DFT results

r²SCAN+U gives KMnO4 in Pnma a shear modulus of 7 GPa and an elastic modulus of 19 GPa.